Calculated properties

harmonic transition-state theory on optB88-vdW//rev-vdW-DF2 run on surface reaction HCl_ad → Cl_ad + H_ad on Ir(111) in the presence of 5.8 preadsorbed O per nm², slab cell with a surface area of 1.03 nm² (remark: the same calculation in rev-vdW-DF2 missed its lab check on clean surfaces' barriers) finished: log10 of the reverse rate constant in s⁻¹ at 300 °C, per site at unit coverages = 5.9
PBEsol run on Rh cluster with 3 atoms on Cu(111), most favorable adsorption geometry found, cluster unreacted with the surface (remark: the same calculation in r2SCAN+rVV10 missed its lab check) finished: average adatom–adatom binding energy per atom of the cluster, isolated-adatom reference (positive = attractive) = 0.83 eV, binding energy of one atom to the rest of the adsorbed cluster, relative to an isolated adatom (positive if bound) = 1.45 eV, energy per atom above the bulk-metal reference = 1.67 eV, energy released per atom on forming the adsorbed cluster from free gas-phase atoms (positive if exothermic) = 5.01 eV
r2SCAN+rVV10 run on Ta in place of Hf at the 180° domain wall on (100) in polar orthorhombic (Pca21) HfO2, with the tetragonal pattern kept and the polar layers in register, charge +1, defect at (0, 0, 0) of the non-polar parent's cell, one defect per 51 Å² of wall (remark: not checked against measurements; the fixed cell favours places midway through a step; uncorrected for its images' field, which can attract the wall) finished: Eb to the domain wall (positive if attractive) = 0.061 eV
transition-state theory on r2SCAN+rVV10 run on silicon-rich hydrogenated amorphous silicon nitride (SiN:H) with 13% H (modelled as Si52N56H16), reaction Si-H + H2O → Si-OH + H2 of one molecule with one Si-H bond, at one 1.49 Å bond picked for a low transition state and for a low product, with the attacked Si bonded to 2 H and 2 N, and the leaving H to 1 Si (remark: not checked against measurements; the glass is a bond-switching model; may be several orders of magnitude too high; no tunnelling or back reaction) finished: log₁₀ k (k in s⁻¹, from the reactant complex, 25 °C) = -8.8, log10 per-bond rate (s⁻¹, equilibrated with 1 bar of gas, 25 °C) = -9.0
transition-state theory on rev-vdW-DF2//r2SCAN+rVV10 run on stepped (000-1) surface of 4H-SiC (bilayer step height), all other surface sites capped by H, reaction C2H5* → H* + C2H4(g) (β-hydride elimination; the group's β H atom goes to the Si atom that bore the alkyl) at two neighbouring atoms of a step's edge (Si-C2H5 and Si-H), in-plane supercell area 2.62 nm² (remark: not checked against measurements) finished: log k (base 10, s⁻¹), 1100 °C = 2.3, log k (base 10, s⁻¹), 1350 °C = 4.0, log k (base 10, s⁻¹), 1600 °C = 5.3
r2SCAN run on interstitial O2 in amorphous InGaZnO_x (In:Ga:Zn = 4:1:1), EF at CBM, vs. O2(g), site bordering a void, molecular O2 with S = 1 for q = 0, one O without metal bonds, the other with O–In bond length 2.59 Å (remark: a learned potential made the glass; not checked against measurements, and a related check on crystals missed; without dispersion; one site in one model) finished: E_form, charge state 0 = 0.48 eV, E_form, charge state -1 = -0.01 eV, E_form, charge state -2 = -0.04 eV
HSE06 on r2SCAN+rVV10 geometries run on Sc_Li defect at the (11-20) 180° domain wall in R3c LiNbO3, Y wall, q = +2, defect at rhombohedral fractional coordinates (0.25, 0.25, 0.25) of the non-polar parent, wall area per defect 82 Å² (remark: not checked against measurements; uncorrected for its images' field, which can attract the wall) finished: Eb to the domain wall (positive if attractive) = 0.016 eV, abs(E_domain 1 − E_domain 2) of the defect = 0.002 eV
r2SCAN+rVV10//rev-vdW-DF2 run on NH2NH adsorbed on a (0001) ruthenium surface already carrying 1.9 ethylcyclopentadienyl ligands per square nanometer, slab cell with a surface area of 1.59 nm² (remark: the same calculation in rev-vdW-DF2 missed its lab check on clean surfaces) finished: formation energy relative to NH3(g) and H2(g) = 0.49 eV
r2SCAN on HSE06 geometries run on α-quartz SiO2, V_{O}–Mg_{Si} pair, charge +1, spin 1/2, about C1 symmetry, nucleus: O with 1 Si at 1.57 Å and 1 Mg at 1.80 Å, 2.82 Å from the atom with the most spin (remark: HSE06, which gave the structure, may spread the hole too far) finished: CQ(¹⁷O) = -1.96 MHz, ∫(ρ↑ − ρ↓) dV over the atom's Voronoi cell = 0.111 electrons
ωB97M-V//r2SCAN+rVV10 run on β-Si3N4(0001) with 6.0 OH/nm² and 6.0 NH/nm², reaction O-H* + SiMe3(NMe2) → O-SiMe3* + HNMe2 (SiMe3(NMe2) = (dimethylamino)trimethylsilane), in-plane cell area 1.50 nm² (remark: not checked against measurements; the slab has a lower form) finished: ΔE, separated reactants → adsorbed products = -1.58 eV, overall energy change of reaction from isolated reactants to isolated products = -1.05 eV, by-product desorption energy = 0.53 eV
ωB97M-V/C-PCM//B3LYP-D4 run on cleavage of the Ga–O bond by H2O2 (O–O bond retained) in water for the Ga(OH)F(H2O)-OGa(OH)2(H2O) cluster model of Ga2O3, 3 additional explicit waters, etchant concentration 1 mol/L, via initial coordination of the entering group to the metal (remark: this method missed its lab check; the metal has fewer neighbors than in many solids, so may react far more easily than its film; the metal may hold too few waters; ωB97M-V's barriers on metals are below measured ones; forms with a further bridge, which can be much lower, were left out) finished: Gibbs free energy barrier at 25 °C (largest rise from the reactants or any preceding minimum) = 40.5 kJ/mol, base-10 logarithm of the per-bond Eyring rate in s⁻¹ at 25 °C and an etchant concentration of 1 mol L⁻¹ = 5.7
HSE06 on r2SCAN geometries run on amorphous InGaZnO4 of low density (5.24 g/cm³), O atom (bonded to 3 In and 1 Zn at 2.01 to 2.23 Å), defect-free, quenched sample 4 (remark: such values missed their lab check; a learned potential made the glass) finished: NQCC C_Q for ¹⁷O = 3.36 MHz
r2SCAN with spin–orbit coupling run on orthorhombic Ir2SrB2 (Fddd), crystal structure from r²SCAN, cell edges a, b, c in order of increasing length finished: resistivity–mean free path product for transport along a, constant-λ approximation = 48.0 ×10⁻¹⁶ Ω m², product of bulk resistivity and electron mean free path for current along b, with constant mean free path = 27.9 ×10⁻¹⁶ Ω m², ρ₀λ product along c (constant mean free path approximation) = 73.3 ×10⁻¹⁶ Ω m², resistivity × mean free path (constant MFP, based on direction-averaged conductivity) = 42.6 ×10⁻¹⁶ Ω m²
B2GP-PLYP-D3(BJ)//ωB97X-D3(BJ) run on gas-phase dissociation Se(SiMe3)2 → Se(SiMe3) + SiMe3 (remark: not checked against measurements) finished: ΔE_diss(0 K) = 3.58 eV
r2SCAN run on tetragonal Al2Cu (I4/mcm), interstitial Cl diffusion, at the highest saddle for diffusion along [001], Cl next to 2 Al, host Al displaced off the lattice sites finished: lower vibrational energy ħω of Cl perpendicular to the migration path (host atoms fixed) = 15 meV, energy ħω of the higher of the two Cl modes transverse to the diffusion path (frozen lattice) = 42 meV
r2SCAN+rVV10 run on tetragonal (P42/nmc) Hf0.5Zr0.5O2 with Y on 12.5% of the cation sites and compensating vacancies on 3.12% of the O sites, clamped to the polar phase's (111) plane at -2% biaxial strain, in its own lowest orientation, one quasi-random Hf14Zr14Y4O62 cell finished: volume per cation site = 33.30 Å³, in-plane film stress, averaged over the two in-plane directions (tensile > 0) = -3.3 GPa
ωB97M-V//ωB97X-D3(BJ) run on gaseous MoS2⁻, anion of: molybdenum disulfide finished: spin multiplicity of the ground state = 4
HSE06-D3//r2SCAN+rVV10 run on Hf(NEtMe)4 adsorbed on bare monoclinic ZrO2(-111), undissociated, 0.75 molecules/nm² (remark: not checked against measurements) finished: E_slab+ads − E_slab − E_ads,free = -3.95 eV
PBEsol ΔSCF on r2SCAN+rVV10 geometries run on clean W(110), Cl atom (in Cl3W; bonded to W, and to 2 W of the surface) of reacted WCl5 (split into Cl3W (on W) and 2 × Cl (on W)), θ = 0.88 nm⁻² (remark: not checked against measurements; other products may be lower) finished: ΔBE(Cl 2p3/2) vs. Cl bonded to H in HCl(g) (adsorbate-free surface work function Φ added) = -2.89 eV
PBEsol on r2SCAN geometries run on an extra Ge atom in amorphous Si3N4, Fermi level at mid-gap (remark: not checked against measurements; a learned potential made the glass; no lower charge was tried; the guest binds to a flaw of the glass in some cells) finished: minimum-energy charge state q = 0.00 e
r2SCAN-D4/SMD//B3LYP-D4 run on the aqueous cleavage of the Al-O bond of Al(OH)2(H2O)-OAl(OH)2(H2O) (a cluster model of Al2O3) by HCl, 3 further explicit waters, etchant at 1 mol/L, its parts already together, a path on which the metal first binds the new group (remark: this method missed its lab check; the metal has fewer neighbors than in many solids, so may react far more easily than its film; the metal may hold too few waters; ωB97M-V's barriers on metals are below measured ones; forms with a further bridge, which can be much lower, were left out) finished: Gibbs free energy barrier at 25 °C (largest rise from the reactants or any preceding minimum) = 58.2 kJ/mol, log10 of the Eyring rate constant per bond (s⁻¹) at 25 °C and 1 M preassociated etchant = 2.6
r2SCAN + one-dimensional multiphonon theory with HSE06 coupling run on wurtzite GaN (P63mc), vacancy of N, net spin 1 μB at charge +2 and 0 μB at charge +1 (remark: one charge is never the lowest (negative U); one charge would lose its carrier to a band; depends on where the coupling is taken; such values missed their lab check badly, and real capture can be far faster) finished: direct multiphonon-emission cross section for valence-band hole capture at 300 K, q = +1 = 6.4e-24 cm²
PBEsol run on In/Gd co-substituted wurtzite AlN with cation-site fractions of 16.7% In and 16.7% Gd, fully relaxed, single Al32In8Gd8N48 SQS finished: κ⊥ (static, perpendicular to c, fixed strain) = 10.54, low-frequency dielectric constant for E ∥ c, clamped cell = 12.55
HSE06 on r2SCAN+rVV10 geometries run on Hf0.5Zr0.5O2:Ga (6.25 cat%) in the monoclinic P21/c phase with compensating V_O on 1.56% of sites, epitaxially strained to the (001) plane of the polar phase at -1% biaxial strain, in its own lowest-energy orientation, single Hf15Zr15Ga2O63 SQS (remark: not checked against measurements) finished: calculated electronic band gap (counting any defect levels) = 5.41 eV
ωB97M-V/C-PCM//B3LYP-D4 with no outer waters and a literature proton hydration energy run on reaction of [WO2(OH)2(H2O)2] with H⁺ and Cl⁻ in water to give [WO2Cl(OH)(H2O)2] and H2O (remark: not checked against measurements, and ωB97M-V/SMD's mean absolute error on binding constants is 8.1 log units) finished: decimal logarithm of the equilibrium constant K at 25 °C = -0.1
LAK on r2SCAN geometries run on amorphous 1:3:2 indium-gallium-zinc oxide, Ga atom (bonded to 5 O; to 4 O without the defect; 2.43 Å from the defect) at interstitial H (charge -1; as a hydroxyl; nearest metals Ga at 2.4 Å, Zn at 2.6 Å, In at 2.9 Å, Zn at 3.0 Å and Zn at 3.0 Å) (remark: such values missed their lab check; a learned potential made the glass; metals trap two of the electrons, and in HSE06 such forms are almost never as stable as charge +1; includes a lasting rearrangement of the glass) finished: ⁷¹Ga quadrupole coupling constant (C_Q) = 18.9 MHz
r2SCAN run on atom of nickel in place of silicon at the coincidence boundary between Si-terminated (111) NiSi2 and Ta-terminated (0001) TaN of the WC structure type, substituting on the most open Si site, one antisite atom per 0.88 nm², matched at 7:12 surface cells, rotated by 10.9°, TaN strained by -1% and -1% (remark: not checked against measurements; an idealized interface, with no sites tried inside the TaN) finished: E_seg relative to a substitutional site in bulk NiSi2 (negative if bound) = 2.35 eV
RPBE on r2SCAN geometries run on cubic Nb (Im-3m), interstitial Si diffusion (remark: the same calculation in r2SCAN missed its lab check) finished: highest transition-state energy, with the substitutional dopant as the zero of energy = 2.79 eV
rev-vdW-DF2 run on one Cu atom filling a single Co vacancy 0.9 Å beneath the Co/Si-terminated (100) facet of CoSi (remark: this method missed its lab check on pure metals; the clean slab may be magnetic) finished: E_f(Cu_Co) vs. solid Cu and FM bulk Co = 0.86 eV
LAK on r2SCAN geometries run on amorphous 2:1:3 indium-gallium-zinc oxide, O atom (bonded to 1 In, 1 Ga and 2 Zn at 1.87 to 2.45 Å), defect-free, melt-quenched sample 2 (remark: such values missed their lab check; a learned potential made the glass; the sign means little, as η is near 1) finished: NQCC C_Q for ¹⁷O = -4.21 MHz
r2SCAN + a Boltzmann size-effect model run on Mo3B2 (P4/mbm), (100) top surface, current along [001], single crystal with fully diffuse surfaces (remark: not checked against measurements; its bulk resistivity comes from a calculation that missed its lab check) finished: 295 K resistivity of a square nanowire, 5 nm × 5 nm cross-section = 51.3 μΩ-cm, 295 K resistivity of a square nanowire, 10 nm × 10 nm cross-section = 39.2 μΩ-cm, 295 K resistivity of a square nanowire, 20 nm × 20 nm cross-section = 33.0 μΩ-cm
HISS run on wurtzite AlN, H_{i}, total spin moment of 0 μB in the +1 charge state and 1 μB in the 0 charge state, with a metastable structure in the +1 charge state (remark: one charge is never the lowest (negative U); such values missed their lab check) finished: ΔE_rel at q = +1, initial geometry q = 0 = 4.04 eV